DFT (r2SCAN) gives BaY2AgAu2In3 in Amm2 an interband ε2 (3 eV) of 13 and an interband ε2 (5 eV) of 4.4.
DFT (r2SCAN) predicts that La4Ni3Si in Pmm2 has an interband ε2 (3 eV) of 14 and an interband ε2 (5 eV) of 6.9.
DFT (r2SCAN) gives MgPtZn2 in Pmmn an interband ε2 (3 eV) of 12 and an interband ε2 (5 eV) of 5.6.
DFT (r2SCAN) predicts that La2Pd2In in Immm has an interband ε2 (0.5 eV) of 35, an interband ε2 (0.75 eV) of 43, an interband ε2 (1 eV) of 38, an interband ε2 (1.25 eV) of 28, an interband ε2 (1.5 eV) of 24 and an interband ε2 (2 eV) of 16.
DFT (r2SCAN) gives Sc4Rh5Al in P4/mmm an interband ε2 (0.5 eV) of 114, an interband ε2 (0.75 eV) of 70, an interband ε2 (1 eV) of 42, an interband ε2 (1.25 eV) of 25, an interband ε2 (1.5 eV) of 19 and an interband ε2 (2 eV) of 12.
DFT (r2SCAN) gives V6CN3 in R3 an interband ε2 (0.5 eV) of 88, an interband ε2 (0.75 eV) of 73, an interband ε2 (1 eV) of 50, an interband ε2 (1.25 eV) of 36, an interband ε2 (1.5 eV) of 31 and an interband ε2 (2 eV) of 24.
DFT (r2SCAN) gives La4Ir7Ge6 in Im-3m an interband ε2 (0.5 eV) of 25, an interband ε2 (0.75 eV) of 34, an interband ε2 (1 eV) of 10, an interband ε2 (1.25 eV) of 9.8, an interband ε2 (1.5 eV) of 12 and an interband ε2 (2 eV) of 25.
DFT (r2SCAN) gives Hf6RhSe2 in P-62m an interband ε2 (0.5 eV) of 51, an interband ε2 (0.75 eV) of 48, an interband ε2 (1 eV) of 39, an interband ε2 (1.25 eV) of 29, an interband ε2 (1.5 eV) of 35 and an interband ε2 (2 eV) of 23.
DFT (r2SCAN) gives Nb3W2B6 in Cmmm an interband ε2 (3 eV) of 15 and an interband ε2 (5 eV) of 13.
DFT (r2SCAN) gives La2Pt4Ga5 in Fmmm an interband ε2 (0.5 eV) of 72, an interband ε2 (0.75 eV) of 46, an interband ε2 (1 eV) of 34, an interband ε2 (1.25 eV) of 20, an interband ε2 (1.5 eV) of 19 and an interband ε2 (2 eV) of 17.
DFT (r2SCAN) gives Li2CaSn in Fm-3m an interband ε2 (3 eV) of 18 and an interband ε2 (5 eV) of 9.2.
DFT (r2SCAN) gives Ru2AlGe in P4/mmm an interband ε2 (3 eV) of 18 and an interband ε2 (5 eV) of 7.3.